Compound & Symmetry & System & Theory & Remark & Surface energy [J/m^2] \\
\hline
MnPd3Al4 & P4/mmm & (110) facet, 6.3 Å thick film & DFT (PBEsol) & - & 1.55 \\
Zr2BiO2 & I4/mmm & (101) surface, 3.5 Å film & DFT-LDA & doubtful: it includes the strain energy of another functional's geometry & 1.32 \\
A-La2O3 & - & (10-11) facet, 11.8 Å thick film & SevenNet-0 (machine-learned potential) & - & 0.88 \\
GaI2 & C2 & (100) surface, 16.5 Å film & HSE06 hybrid DFT & - & 0.03 \\
ordered Ba0.5Sr1.5Zn & P4mm & (110) facet, 5.5 Å thick film & HSE06 hybrid DFT & doubtful: it includes the strain energy of another functional's geometry & 0.40 \\
ScPtAgZn & F-43m & (110) facet, 9.0 Å thick film & DFT-LDA & doubtful: it includes the strain energy of another functional's geometry & 1.73 \\
KAuCl2 & P63/mmc & (11-20) facet, 12.4 Å thick film & WC & doubtful: it includes the strain energy of another functional's geometry & 0.13 \\
Sc3Zn2In & P4/mmm & (101) surface, 9.5 Å film & r2SCAN+SOC & - & 1.49 \\
HfB12 & Fm-3m & (001) facet, 7.3 Å thick film & r2SCAN+rVV10 & doubtful: it includes the strain energy of another functional's geometry & 4.25 \\
Mn2Ge & P-62m & (10-10) facet, 22.3 Å thick film & DFT (PBEsol) & - & 2.03 \\
CdHgOSe & Pca21 & (100) facet, 16.7 Å thick film & r2SCAN+rVV10 & doubtful: it includes the strain energy of another functional's geometry & 0.54 \\
MgSiPAs & Cc & (010) facet, 16.5 Å thick film & SevenNet-l3i5 (machine-learned potential) & - & 0.65 \\